DFT results

HSE06 hybrid DFT predicts that CsVSe2 in P-1 has a computed direct gap Eg^dir of 1.82 eV.

r2SCAN+rVV10 predicts that PdPtH in P-6m2 has a net magnetization of 0.0 μ_B/atom.

r2SCAN meta-GGA predicts that In2Ga3O7 in P63/mmc has a computed Eg of 0.0 eV.

r2SCAN meta-GGA predicts that Al2SiO5 in Cmcm has a bulk modulus K of 237 GPa. Measurements on Al2SiO5 (sillimanite, Pnma) find a bulk modulus of 171 GPa (isothermal, K' refined as 4(3)).